Calculated properties

formula	space group	system	measured	theory	result
In3Pb4	R-3m, no. 166	-	-	LDA	density 10.15 g/cm^3; D(E_F) 0.44 per eV per atom
Cu2O2S	I-4, no. 82	-	-	r2SCAN+D4	density 4.49 g/cm^3
PdPS	Pbcn, no. 60	-	density = 5.13 g/cm³ (single crystal, directly measured)	r2SCAN+rVV10	density 5.18 g/cm^3; energy relative to the most stable decomposition products -60 meV per atom; cohesion energy 4.20 eV per atom
CaSnS2	I41/amd, no. 141	-	-	vdW-DF-cx	density 3.95 g/cm^3; energy relative to the most stable decomposition products 39 meV per atom
La2SiI	P63/mmc, no. 194	-	-	r2SCAN	density 5.34 g/cm^3; energy relative to the most stable decomposition products -42 meV per atom; cohesion energy 4.64 eV per atom; D(E_F) 0.54 per eV per atom
Ra2PdZrO6	P-3m1	-	-	r2SCAN	density 7.44 g/cm^3; cohesion energy 5.42 eV per atom
SrTl2In2	I4/mmm, no. 139	-	-	r2SCAN	density 7.82 g/cm^3; energy relative to the most stable decomposition products 76 meV per atom; cohesion energy 2.45 eV per atom; D(E_F) 0.24 per eV per atom
Ba2PCl	R-3m, no. 166	-	density = 4.01 g/cm³ (anti-α-NaFeO2 type)	r2SCAN+rVV10	density 4.07 g/cm^3; energy relative to the most stable decomposition products -36 meV per atom; cohesion energy 4.32 eV per atom
Cu5Sn	R32, no. 155	-	-	PBE	density 8.83 g/cm^3; energy relative to the most stable decomposition products 36 meV per atom; cohesion energy 3.43 eV per atom; D(E_F) 0.32 per eV per atom
Sb2S3	R-3m	-	Sb2S3 (black, Pnma): density = 4.6 g/cm³ (298 K)	r2SCAN+D4	density 4.60 g/cm^3
ThFe2Si2	I4/mmm, no. 139	-	-	r2SCAN	density 8.08 g/cm^3; energy relative to the most stable decomposition products -41 meV per atom; cohesion energy 5.46 eV per atom; D(E_F) 0.48 per eV per atom
PaPt5	F-43m	-	-	r2SCAN	density 19.23 g/cm^3; energy relative to the most stable decomposition products -22 meV per atom; cohesion energy 6.61 eV per atom; D(E_F) 0.38 per eV per atom
Tm3CuGeS7	P63, no. 173	NM calculation	-	r2SCAN	density 6.06 g/cm^3
La2Rh3Zn	R-3m, no. 166	-	-	r2SCAN	density 9.54 g/cm^3; energy relative to the most stable decomposition products -13 meV per atom; cohesion energy 5.02 eV per atom; D(E_F) 0.49 per eV per atom
LaIrGeO	P4/nmm, no. 129	-	-	r2SCAN	density 9.39 g/cm^3; energy relative to the most stable decomposition products -48 meV per atom; D(E_F) 0.19 per eV per atom
Sc2Mo3GaSi3	P-1, no. 2	-	-	r2SCAN	density 6.20 g/cm^3; energy relative to the most stable decomposition products 0 meV per atom; cohesion energy 5.31 eV per atom; D(E_F) 0.47 per eV per atom
CaAuSb	P63mc, no. 186	-	-	r2SCAN	density 7.92 g/cm^3; D(E_F) 0.02 per eV per atom
Rb2AlBiH2	Imm2, no. 44	-	-	r2SCAN	density 4.15 g/cm^3; energy relative to the most stable decomposition products -38 meV per atom; cohesion energy 2.42 eV per atom
ThBN	Cmcm, no. 63	-	-	r2SCAN+rVV10	density 10.63 g/cm^3; cohesion energy 7.22 eV per atom; D(E_F) 0.256 per eV per atom
KLaPdO3	C2/m, no. 12	-	-	r2SCAN	density 5.75 g/cm^3; energy relative to the most stable decomposition products -14 meV per atom
VAlB4	Immm, no. 71	-	-	r2SCAN	density 4.12 g/cm^3; energy relative to the most stable decomposition products 22 meV per atom; cohesion energy 5.90 eV per atom; D(E_F) 0.21 per eV per atom
VH2BO5	Cc, no. 9	-	-	r2SCAN	density 3.05 g/cm^3; energy relative to the most stable decomposition products 34 meV per atom; cohesion energy 5.30 eV per atom
ordered Ba0.25Sr0.5Ca0.25	P4/mmm, no. 123	-	-	r2SCAN	density 2.67 g/cm^3; cohesion energy 1.90 eV per atom
Na2PdC2	P-3m1, no. 164	-	-	r2SCAN	density 3.27 g/cm^3; energy relative to the most stable decomposition products 23 meV per atom; cohesion energy 4.33 eV per atom